Simulation summary

r2SCAN meta-GGA predicts that cubic Mg₇Sc₁₆CrO₃₂ (P4̄3m) (remark: the magnetic order is undecided) has a net magnetic moment μ of 0.07 μB/atom.
r2SCAN+rVV10 predicts that tetragonal Sm₂Au₂Hg (P4/mbm) (remark: 4f moments left out) has a net magnetic moment μ of 0.00 μB/atom.
r2SCAN meta-GGA predicts that orthorhombic BaAg₂ (Imma) has a net magnetic moment μ of 0.00 μB/atom.
DFT (PBEsol) gives monoclinic Pd₆B (C2/c) a net magnetic moment μ of 0.00 μB/atom.